Simulation summary

Calculations on rhombohedral MgZnO<sub>2</sub> (space group #166) with r2SCAN yield a wavenumber of the highest-lying longitudinal polar phonon of 657 cm⁻¹.
With r²SCAN+SOC, we obtain for monoclinic indium(II) selenide a ratio of electrical conductivity to relaxation time at 600 K without doping of 2.8e-05 ×10¹⁸ per Ω m s and a ratio of electrical conductivity to relaxation time at 900 K without doping of 0.0036 ×10¹⁸ per Ω m s.
Calculations on hexagonal WMo<sub>3</sub>Te<sub>4</sub>S<sub>4</sub> (space group #187) (600 K) with r²SCAN+rVV10 yield a 50% quantile of the κ<sub>L</sub>-weighted phonon frequency distribution for a 100 nm grain size of 90 cm⁻¹ and a 90% quantile of the κ<sub>L</sub>-weighted phonon frequency distribution for a 100 nm grain size of 144 cm⁻¹.
With r2SCAN, we obtain for monoclinic MgAlO(PO<sub>4</sub>) (space group #14) (300 K) a cubic anharmonic force as a percentage of the harmonic force at classical thermal displacements of 13, a four-phonon percentage of the total scattering rate of heat-carrying phonons of 9 and an off-diagonal contribution to lattice thermal conductivity in percent of 5.
With r2SCAN, we obtain for La2PN (space group P2/c) (at 300 K) a lattice contribution to the thermal conductivity parallel to a of 2.7 W m⁻¹ K⁻¹, a phonon thermal conductivity along b of 2.6 W m⁻¹ K⁻¹ and a lattice thermal conductivity κ<sub>l</sub> in the c direction of 4.5 W m⁻¹ K⁻¹.
With r2SCAN, we obtain for tetragonal FeAl<sub>2</sub>B<sub>2</sub> (space group #127) a u<sub>rms</sub> of Fe along c at 298 K of 0.068 Å, a root mean square atomic displacement (Fe, ⊥ c, 298 K) of 0.052 Å, a u<sub>rms</sub> of Al along c at 298 K of 0.066 Å, a root mean square atomic displacement (Al, ⊥ c, 298 K) of 0.062 Å, a u<sub>rms</sub> of B along c at 298 K of 0.064 Å and a root mean square atomic displacement (B, ⊥ c, 298 K) of 0.065 Å.
Calculations on holes in orthorhombic InNbB<sub>2</sub>O<sub>6</sub> (space group #31) with HSE06+SOC yield a thermoelectric power at 900 K and a carrier density of 1e+18 cm⁻³ of 734 μV K⁻¹, a thermoelectric power at 900 K and a carrier density of 1e+19 cm⁻³ of 536 μV K⁻¹, a thermoelectric power at 900 K and a carrier density of 1e+20 cm⁻³ of 339 μV K⁻¹ and a thermoelectric power at 900 K and a carrier density of 1e+21 cm⁻³ of 153 μV K⁻¹.
Calculations on monoclinic TaO<sub>2</sub>F (tantalum dioxide fluoride) (space group #9) with r2SCAN yield a high-frequency dielectric constant ε<sub>∞</sub> of 3.96, a lattice contribution to the static dielectric constant of 39.9, a refr. index of 1.99, a double refraction of 0.353, a reflectivity below the band gap of 0.109 and an α<sub>el</sub> of 7.00 Å³ per formula unit.
Calculations on orthorhombic Dy<sub>2</sub>SnS<sub>5</sub> (space group #55) with r2SCAN yield a centre of the most intense infrared absorption band of 205 cm⁻¹, a maximum IR mode intensity of 1141 km/mol, a sum of infrared (IR) band intensities of 4111 km/mol and a wavenumber of the highest-lying longitudinal polar phonon of 351 cm⁻¹.
Calculations on rhombohedral MgPtF<sub>6</sub> (space group #148) with r2SCAN yield an energy above hull (E<sub>hull</sub>) of 0.0 meV/atom, an E<sub>coh</sub> of 4.01 eV/atom, a mass density of 5.65 g/cm^3 and a formation enthalpy with spin-orbit coupling of -2.443 eV/atom.
With r2SCAN, we obtain for X2-yttrium monosilicate (space group #15) (600 K) a cubic anharmonic force as a percentage of the harmonic force at classical thermal displacements of 19, a four-phonon percentage of the total scattering rate of heat-carrying phonons of 14 and an off-diagonal contribution to lattice thermal conductivity in percent of 32.
Calculations on electrons in cubic MgTiRhAl (space group #216) with HSE06+SOC yield a thermoelectric power at 300 K and a carrier density of 1e+18 cm⁻³ of -614 μV K⁻¹, a thermoelectric power at 300 K and a carrier density of 1e+19 cm⁻³ of -416 μV K⁻¹, a thermoelectric power at 300 K and a carrier density of 1e+20 cm⁻³ of -225 μV K⁻¹ and a thermoelectric power at 300 K and a carrier density of 1e+21 cm⁻³ of -79 μV K⁻¹.